First-principles data

| formula | symmetry | case | functional | remark | result |
|---|---|---|---|---|---|
| Ru(0001) with hcp-site O at one-quarter-monolayer coverage in a (2×2) arrangement | - | band of the symmetric Ti-O stretch of O bonded to three Ru and Ti (mixed with the Ru-O stretch of O bonded to three Ru and Ti; one mode per cell) at the reacting site after the step Ti(NMe2)4 → Ti(NMe2)3* + NMe2*, cell covering 1.0 square nanometres | PBEsol | such values missed their lab check in r2SCAN+rVV10; the product may have lower forms | harmonic wavenumber 597 cm-1 |
| hydroxylated α-cristobalite SiO2(101) (single silanols, 4.9 OH/nm²) | - | band of the symmetric N-C stretch of CH3 bonded to N (3 modes per cell) at the reacting site after the step La-O-H* + Hf(NMe2)4 → La-O-Hf(NMe2)3* + HNMe2 (earlier: LaCp3 binds at O-H and loses Cp as CpH, then H2O replaces the grafted group's Cp with OH, releasing CpH (twice)), cell covering 1.6 square nanometres | rev-vdW-DF2 | such values missed their lab check in r2SCAN+rVV10; other bonds also changed, which the equation doesn't show; the product may have lower forms | harmonic wavenumber (intensity-weighted mean) 935 cm-1 |
| cubic magnesium oxide | No. 225 | native O interstitial, charge +1, C2h symmetry, local vibrational mode: the only one, mainly a stretch of O-O | HSE06 at r²SCAN's lattice | its lab check passed, but had no case like this | harmonic wavenumber 1290 cm-1 |
| m-zirconia | - | complex of N substituting for O and N substituting for O, charge +2, at a 3-fold site of O, C1 symmetry, local vibrational mode: the only one, mainly a stretch of N-N | r2SCAN | its lab check passed, but had no case like this; the ground state's spin is unsure | harmonic wavenumber 1459 cm-1; harmonic wavenumber (¹⁵N in place of ¹⁴N at both of the defect's N) 1410 cm-1 |
| hydroxylated monoclinic HfO2(-111) with terminal and bridging OH densities of 2.3 and 2.3 nm⁻² respectively | - | band of the Ta-Cl stretch of Cl bonded to Ta (one mode per cell) at the reacting site after the step O-H* + TaCl5 → O-TaCl4* + HCl, cell covering 1.3 square nanometres | PBEsol | such values missed their lab check in r2SCAN+rVV10; the product may have lower forms | harmonic wavenumber 368 cm-1 |
| Si0.5Ge0.5(100) with OH bonded to each dimer's Si and H bonded to its Ge, alternating from side to side along the dimer row | - | band of the Si-O stretch of OH bonded to Si (mixed with the bend of OH bonded to Si; motion of the slab's own bonds; the higher in wavenumber of 2 such; 3 modes per cell), cell covering 1.2 square nanometres | r²SCAN+rVV10 | one random arrangement of the alloy | harmonic wavenumber (intensity-weighted mean) 886 cm-1 |
| amorphous InGaZnO4 surface carrying 6.9 × 10¹⁴ OH/cm² | - | band of the antisymmetric deformation of SiH3 bonded to O (the lower in wavenumber of 2 such; one mode per cell) at the reacting site before the step O-SiH3* + H2O → O-SiH2(OH)* + H2 (earlier: SiH3(NiPr2) binds at O-H and loses NiPr2 as HNiPr2), cell covering 1.2 square nanometres | PBEsol | such values missed their lab check in r2SCAN+rVV10; one small patch, and a learned potential made the glass | harmonic wavenumber 882 cm-1 |
| wurtzite gallium nitride | No. 186 | complex of B substituting for Ga and Fe substituting for Ga, charge 0, C1 symmetry, local vibrational mode: the 2nd highest of 7 | HSE06 at r²SCAN's lattice | may lie within the host's longitudinal optical band | harmonic wavenumber 772 cm-1 |
| hexagonal lanthanum oxide | - | complex of Al substituting for La and a La vacancy, charge -3, C1 but nearly Cs symmetry, local vibrational mode: the 2nd highest of 4 | HSE06 at r²SCAN's lattice | its lab check passed, but had no case like this | harmonic wavenumber 667 cm-1 |
| pristine InAs(110) | - | band of the torsion of CH3 bonded to N (mixed with the In-N stretch of N bonded to two C and In; skeletal bend at N bonded to two C and In; one mode per cell) at the reacting site after the step SiMe3(NMe2) → SiMe3* + NMe2*, cell covering 1.6 square nanometres | PBEsol | the product may have lower forms | harmonic wavenumber 287 cm-1 |
| Mo(110) (clean) | - | band of the C-C stretch of CH bonded to two C and Mo (mixed with the bend of CH bonded to two C and two Mo; the 3rd highest in wavenumber of 3 such; one mode per cell) at the reacting site after the step C5H5* → C5H4* + H* (earlier: Cp is adsorbed alone), cell covering 1.1 square nanometres | rev-vdW-DF2 | such values missed their lab check in r2SCAN+rVV10; the product may have lower forms | harmonic wavenumber 1066 cm-1 |
| AlN(10-10) surface with each top-layer Al capped by one OH and each top-layer N by one H | - | band of the rock of CH3 bonded to N (mixed with the antisymmetric N-C stretch of CH3 bonded to N; the 3rd highest in wavenumber of 3 such; 6 modes per cell) at the reacting site after the step O-H* + Hf(NMe2)4 → O-Hf(NMe2)3* + HNMe2, cell covering 0.9 square nanometres | r²SCAN+rVV10 | noisy force constants; the product may have lower forms | harmonic wavenumber (intensity-weighted mean) 1084 cm-1; harmonic wavenumber with D in place of H 832 cm-1 |
| tetragonal hafnium silicate | No. 141 | complex of N substituting for O and an O vacancy, charge +3, C1 symmetry, local vibrational mode: the highest of 2, an asymmetric O-N-Si stretch, in a phonon gap | HSE06 at r²SCAN's lattice | its lab check passed, but had no case like this | harmonic wavenumber 830 cm-1 |
| zinc-blende gallium arsenide | No. 216 | complex of B substituting for Ga and Cu substituting for Ga, charge -1, Cs symmetry, local vibrational mode: the highest of 3 | HSE06 at r²SCAN's lattice | - | harmonic wavenumber (64-site cell, one k-point) 557 cm-1 |
| cubic yttrium oxide | No. 206 | complex of Ca substituting for Y and N substituting for O, charge +1, C1 symmetry, local vibrational mode: the only one, mainly a stretch of O-N | r2SCAN | its lab check passed, but had no case like this | harmonic wavenumber 978 cm-1; harmonic wavenumber (¹⁵N in place of ¹⁴N at the defect's N) 960 cm-1; harmonic wavenumber (¹⁸O in place of ¹⁶O at an O 1.40 Å from the defect's N) 954 cm-1 |
| Si(110) covered with hydrogen except at the reacting site | - | band of the Si-H stretch of SiH bonded to Ge and two Si (one mode per cell) beside the reacting site before the step AsH3(g) → AsH2* + H* (at two bonded surface atoms (bare Ge and bare Ge)), cell covering 1.3 square nanometres | r²SCAN+rVV10 | - | harmonic wavenumber 2129 cm-1; anharmonic wavenumber (Morse estimate) 2048 cm-1; harmonic wavenumber with D in place of H 1531 cm-1 |
| bare (0001)-oriented β-Si3N4 surface | - | band of the antisymmetric C-H stretch of CH3 bonded to N (the 3rd highest in wavenumber of 3 such; one mode per cell) at the reacting site after the step SiMe3(NMe2) → SiMe3* + NMe2*, cell covering 1.5 square nanometres | PBEsol | such values missed their lab check in r2SCAN+rVV10; the product may have lower forms | harmonic wavenumber 2950 cm-1 |
| zincblende ZnS(110) surface with one H2S adsorbed per surface Zn atom and 1/3 of the molecules dissociated to SH + H | - | band of the S-H stretch of weakly hydrogen-bonded SH bonded to three Zn (2 modes per cell), cell covering 1.2 square nanometres | r²SCAN+rVV10 | - | harmonic wavenumber (intensity-weighted mean) 2566 cm-1; harmonic wavenumber with D in place of H 1843 cm-1 |
| Rh(111) (clean) | - | band of the C-H stretch of CH2 bonded to C and two Rh (mixed with the C-H stretch of CH3 bonded to C; the higher in wavenumber of 2 such; one mode per cell) at the reacting site before the step Et* + H* → C2H6 (earlier: C2H6 dissociates at a bond to H), cell covering 1.0 square nanometres | r²SCAN+rVV10 | such values missed their lab check in r2SCAN+rVV10 | harmonic wavenumber 3012 cm-1; anharmonic wavenumber (Morse estimate) 2878 cm-1; harmonic wavenumber with D in place of H 2210 cm-1 |
| cubic gallium phosphide | - | complex of N substituting for P and a P vacancy, charge +1, C1 symmetry, local vibrational mode: the 2nd highest of 3 | RPBE at r²SCAN's lattice | - | harmonic wavenumber (64-site cell, one k-point) 457 cm-1 |
| 2H-WSe2 | P63/mmc | Nb on W's site next to P on Se's site, 2H polytype, at the measured lattice, charge 0, Cs symmetry, local vibrational mode: the 3rd highest of 3, mainly a stretch of W-P | r2SCAN | - | harmonic wavenumber 360 cm-1 |
| Cu(100) (clean) | - | band of the antisymmetric deformation of CH3 bonded to Si (mixed with the antisymmetric deformation of CH3 bonded to N; umbrella of CH3 bonded to N; 7 modes per cell) at the reacting site after the step SiMe3(NMe2) → SiMe3* + NMe2*, cell covering 1.0 square nanometres | rev-vdW-DF2 | such values missed their lab check in r2SCAN+rVV10; the product may have lower forms | harmonic wavenumber (intensity-weighted mean) 1387 cm-1 |